Task: estimate the vdW-DF3-opt2 result for ScOCl [Pmmn].
Answer: mean atomic volume 18.4 Å3/atom